We ran r2SCAN meta-GGA on Pd_i in sinoite (N2OSi2) (lowest-energy structure on the migration pathway) (remark: a rival form or path lies close; the supercell may bias an open shell's anisotropy; not checked against measurements) and found that its lowest eigenvalue of the elastic dipole tensor in charge state +1, with the Fermi level at the VBM (positive for lattice expansion) is -2.9 eV, its intermediate principal double-force moment of the defect (elastic dipole, positive = expansive), charge +1, Fermi level at the top of the valence band is 0.3 eV and its elastic dipole tensor, max. principal value (q = +1, E_F at VBM, > 0 for expansion) is 3.4 eV. We ran r2SCAN on r2SCAN+rVV10 geometries on an O atom (in CH3O3Zn; bonded to O and Zn; accepting an H bond from O) of the adsorbed product of the step O-ZnMe* + O3 → O-Zn(OOOMe)* (earlier: ZnMe2 binds at O-H and loses Me as CH4) on α-cristobalite SiO2(101) with 4.9 single silanols per nm² (coverage 0.61 per nm²) (remark: the product may have lower forms; less sure, as electrons probably drifted into a level that the hole pulls down) and found that its net Bader charge of the core-ionized oxygen atom, core-hole charge included is -0.30 e and its screening electrons gained by the adsorbate with the core hole (Bader count, which overstates charge transfer) is 0.18. We ran r2SCAN meta-GGA on a H_i-S_Si pair in diamond cubic Si [Fd-3m, #227] (global-minimum configuration found for each charge state) and found that its lowest eigenvalue of the elastic dipole tensor in charge state +1, with the Fermi level at the VBM (positive for lattice expansion) is 1.0 eV, its intermediate principal double-force moment of the defect (elastic dipole, positive = expansive), charge +1, Fermi level at the top of the valence band is 1.0 eV and its elastic dipole tensor, max. principal value (q = +1, E_F at VBM, > 0 for expansion) is 7.6 eV. We ran optB88-vdW//rev-vdW-DF2 on the reaction Al(CH3)3* → Al(CH3)2* + CH3* on Pt(111) (remark: the same calculation in rev-vdW-DF2 missed its lab check; a bond is so stretched that an adsorbate may be little more than its pieces; a reactant or product has no intact minimum; further bonds break past the saddle) and found that its activation energy (E_a) relative to the adsorbed reactant state is 0.04 eV. When the Si3H8* → SiH3SiH2SiH2* + H* step on RhSi(011) with Si termination, MnP prototype, axes b < a < c, and 10.1 F per nm² preadsorbed (A = 1.58 nm²) is calculated with r2SCAN+rVV10//rev-vdW-DF2 (remark: the same calculation in rev-vdW-DF2 missed its lab check on clean surfaces' barriers; the layer has a lower arrangement that the search missed; the surface itself rearranges; counts from the reactant's rearranged layer; may include a further rebuilding of the surface; a lower path, on which other bonds change too, may exist; the barrier may be too low, as DFT didn't follow the whole path; the clean surface was searched harder than the layer; DFT didn't follow the whole path; it binds differently on the clean surface), the coverage-induced shift of the transition-state energy from its clean-surface value, both relative to the gas phase is 0.36 eV. When Cl substituting for Si at the coincidence interface of B20 CoSi(001) with two sheets of graphene (1 solute per 0.77 nm², 4:15 surface-cell coincidence, twist 15°, graphene strain 0.8% and -3%) is calculated with rev-vdW-DF2 (remark: not checked against measurements; an idealized interface, with no sites tried inside the graphene; the interface was relaxed in a higher electronic state; the solute relaxes over 1 Å off that site), the lowest segregation energy, referenced to a substitutional site in bulk CoSi (negative values favour segregation) is -3.86 eV. When a lattice Al atom given an initial recoil energy in AlSb [F-43m, #216] (PKA bonded to 4 Sb, 144-atom supercell, T = 0 K, recoil about 3° off [100] and 53° from the direction to a bonded neighbor, impact parameter 2.0 Å with the Sb atom 4.7 Å ahead, single trajectory at a PKA energy of 14.3 eV) is calculated with RPBE on r2SCAN geometries (remark: not checked against measurements; run without spin, though a magnetic state lies lower), the E_stored (relaxed defect configuration) is 3.86 eV. When gaseous HfS2 (name: hafnium disulfide) is calculated with binary-encounter-Bethe (BEB) theory on G0W0 levels//ωB97X-D3(BJ) (remark: not checked against measurements), the electron-impact TICS at 70 eV is 14.8 Å², the electron-impact TICS at 100 eV is 13.5 Å², the electron-impact TICS at 200 eV is 9.85 Å², the electron-impact TICS at 500 eV is 5.44 Å² and the electron-impact TICS at 1000 eV is 3.22 Å².